Computed values

[r2SCAN-D4/SMD//B3LYP-D4 with no outer waters] aqueous conversion of [Pb(NH3)(OH)(H2O)2]⁺ (distorted seesaw, singlet) to [Pb(NH3)(OH)]⁺ (bent, singlet), water gained or lost referenced to the liquid (remark: not checked against measurements): standard Gibbs energy change at 25 °C = 16.6 kJ/mol
[r²SCAN] amorphous InGaZnO4 of low density (4.75 g/cm³), Zn atom (bonded to 3 O; 3.60 Å from the defect) at an O vacancy (charge 0; the missing O was bonded to 3 In; nearest metals In at 1.8 Å, In at 1.9 Å, In at 2.3 Å, Ga at 3.2 Å and Zn at 3.6 Å) (remark: such values missed their lab check; a learned potential made the glass): quadrupole coupling C_Q of ⁶⁷Zn = 51.3 MHz, field-gradient asymmetry η = 0.58
[transition-state theory on optB88-vdW//r2SCAN+rVV10] bare W(110) slab, HfCl4 adsorbed on a full inhibitor layer of trichloro(propyl)silane (bound by Si(nPr)Cl3 → SiC3H7* + 3 Cl*; 1.3 per nm²), less one molecule per cell,, A = 1.48 nm² per cell (remark: not checked against measurements; with estimated vibrations): Arrhenius activation energy of molecular desorption (250 °C) = 2.69 eV, log10 of the rate constant of molecular desorption in s⁻¹ (150 °C) = -13.7, log10 of the rate constant of molecular desorption in s⁻¹ (250 °C) = -7.6, log10 of the rate constant of molecular desorption in s⁻¹ (350 °C) = -3.4
[r2SCAN+rVV10] AlN(0001) (initially 0.75 ML NH2 + 0.25 ML NH3 filling the Al top sites) with 6.0 Br atoms per nm² in place of NH2, surface area of 1.00 nm² per cell (remark: a rebuilt layer, which a real surface needn't reach; the polar slab has an unscreened field): mean Bader charge before the modification (surface Al bonded to 1 Br of the added atoms) = 2.50 e, mean Bader charge after the modification (surface Al bonded to 1 Br of the added atoms) = 2.47 e, mean length of the intact back bonds to N before the modification (surface Al bonded to 1 Br of the added atoms) = 1.897 Å, mean length of the intact back bonds to N after the modification (surface Al bonded to 1 Br of the added atoms) = 1.867 Å
[HSE06 + Boltzmann transport with a constant relaxation time] BaSn3 (P63/mmc), r2SCAN structure (remark: the same calculation in r2SCAN missed its lab check on Hall coefficients for a constant mean free path; so anisotropic that a polycrystal's value can lie far from the mean): ordinary weak-field Hall coefficient at 295 K (negative if electron-like) (field along a) = -0.453 ×10⁻¹⁰ m³/C, ordinary weak-field Hall coefficient at 295 K (negative if electron-like) (field along c) = -24.5 ×10⁻¹⁰ m³/C, ordinary weak-field Hall coefficient at 295 K (negative if electron-like) (averaged over directions) = -8.46 ×10⁻¹⁰ m³/C
[r2SCAN+rVV10 with HSE06 band edges + a hydrogenic model with r2SCAN's band mass] InAs, Li incorporated on the In sublattice (remark: spin-orbit coupling matters here, and is left out; this method missed its lab check): transition level above valence band (0/-1) = 0.02 eV, transition level below conduction band (0/-1) = 0.40 eV, transition level above valence band (-1/-2) = 0.09 eV, transition level below conduction band (-1/-2) = 0.33 eV
[HSE06-D3(BJ)//r2SCAN+rVV10 with a CCSD(T) cluster correction] hydrogen-terminated Si(110) surface, reaction SiH3CH3(g) + H* → SiH2CH3* + H2(g) (exchange with a surface group; the molecule's Si atom gives one of its own H atoms to the leaving group, and takes the surface's) at a surface Si atom, in-plane supercell area of 1.25 nm² (remark: not checked against measurements): adsorption energy before reaction (negative if bound) = -0.24 eV, reaction energy (from the separated reactants to the separated products) = -0.04 eV, reaction energy (from the separated reactants to the adsorbed products, before desorption) = -0.08 eV, desorption energy of the gaseous product = 0.04 eV
[rev-vdW-DF2] breakdown of surface-bound CH3 to adsorbed CH2 and one H adatom on molybdenum (110) precovered with 7.1 × 10¹⁴ CH3/cm², in-plane cell area 1.12 nm² (remark: this method missed its lab check on clean surfaces' barriers; the layer rearranges into a higher form than its reference, and a lower one may exist): reverse activation barrier from the separately adsorbed products = 0.95 eV